Within DFT-PBEsol, CoMo (space group Pm-3m) (remark: not the ground state) is found to have a cell volume per atom of 13 Å³ per atom.
SnGe4Se6 (space group C2/m, no. 12) was studied in MACE-MPA-0 (machine-learned potential), where its cell volume per atom equals 25 Å³ per atom.
Tl2GeS (space group I-42d) was studied in DFT-r2SCAN, where its cell volume per atom equals 30 Å³ per atom.
Within SevenNet-l3i5+D3(BJ) (machine-learned potential), B2PSb (space group R3m, no. 160) (-1% uniaxial strain along [11-20]) is found to have a cell volume per atom of 14 Å³ per atom.
Mg2ZnAs2 (space group P3m1, no. 156) was studied in DFT-r2SCAN, where its cell volume per atom equals 20 Å³ per atom.
Within TM, Zr2CO (space group P4/mmm, no. 123) is found to have a cell volume per atom of 12 Å³ per atom.
Within DFT-HSE06, Co2AlGe (space group P4/mmm) is found to have a cell volume per atom of 12 Å³ per atom.
Within HSE06+D3, Sr2TeI2 (space group P-3m1, no. 164) (+1% biaxial strain in the (0001) plane) is found to have a cell volume per atom of 44 Å³ per atom.